## hexagonal GaInSeS [#186]
rev-vdW-DF2 results
formation energy per atom: -0.55 eV/atom

## MoTc4 [P-3m1]
r2SCAN+rVV10 results
formation energy per atom: 0.09 eV/atom

## cubic OsLuNaH6 [#216]
r2SCAN+rVV10 results
formation energy per atom: -0.57 eV/atom

## hexagonal Nb3Bi2S6 [#189]
PBEsol results
formation energy per atom: -1.00 eV/atom

## tetragonal In5Hf2 [#127]
r2SCAN+rVV10 results
formation energy per atom: -0.26 eV/atom

## LiMnIO6 [R3]
r2SCAN+U results
formation energy per atom: -1.10 eV/atom

## rhombohedral NaSbTe2 [#166]
r2SCAN+rVV10 results
formation energy per atom: -0.53 eV/atom

## YbAlSi [Cmcm]
r2SCAN results
formation energy per atom: -0.54 eV/atom

## rhombohedral CdLi4P2 [#166]
r2SCAN+rVV10 results
formation energy per atom: -0.60 eV/atom

## KSrIr [P-3m1]
r2SCAN+rVV10 results
formation energy per atom: -0.16 eV/atom

## hexagonal USr2N3Cl [#187]
r2SCAN results
formation energy per atom: -1.75 eV/atom

## tetragonal ScCsF4 [#123]
r2SCAN results
formation energy per atom: -3.89 eV/atom

## monoclinic Sr2BaGe2N2 [#11]
r2SCAN+rVV10 results
formation energy per atom: -0.82 eV/atom

## rhombohedral ScKSe2 [#166]
r2SCAN results
formation energy per atom: -1.88 eV/atom

## Sr2MgMoO6 [I4/m]
HSE06 results
formation energy per atom: -2.67 eV/atom

## cubic TlAu3Si [#221]
r2SCAN results
formation energy per atom: 0.04 eV/atom

## Pb3GeS4 [P-1]
r2SCAN results
formation energy per atom: -0.55 eV/atom

## orthorhombic PdNa2P2 [#63]
r2SCAN+rVV10 results
formation energy per atom: -0.52 eV/atom

## rhombohedral barium calcium carbonate [#148]
r2SCAN results
formation energy per atom: -2.43 eV/atom

## cubic Sn14Ag3Rb3Sb6 [#200]
r2SCAN+rVV10 results
formation energy per atom: -0.10 eV/atom

## tetragonal ZnMg2Ca2 [#139]
PBEsol results
formation energy per atom: -0.13 eV/atom

## orthorhombic PbAgNa2F5 [#36]
r2SCAN results
formation energy per atom: -2.38 eV/atom

## tetragonal In10Pt [#123]
r2SCAN results
formation energy per atom: -0.12 eV/atom

## orthorhombic Be2ZnS3 [#36]
r2SCAN results
formation energy per atom: -1.13 eV/atom

## trigonal Pt2PdH2 [#164]
r2SCAN results
formation energy per atom: 0.05 eV/atom

## hexagonal In2BaSb2 [#194]
r2SCAN+rVV10 results
formation energy per atom: -0.66 eV/atom

## Hf2TiSiO8 [I-4m2]
r2SCAN+rVV10 results
formation energy per atom: -3.49 eV/atom

## cubic GaZrRu2 [#225]
r2SCAN results
formation energy per atom: -0.61 eV/atom

## trigonal PtPbSe2 [#164]
HSE06 results
formation energy per atom: -0.47 eV/atom

## triclinic Sn4In3P3Se4 [#1]
r2SCAN results
formation energy per atom: -0.36 eV/atom

## stannite ZnCu2SiTe4 [#121]
r2SCAN results
formation energy per atom: -0.23 eV/atom

## orthorhombic MnSiP [#41]
r2SCAN results
formation energy per atom: -0.23 eV/atom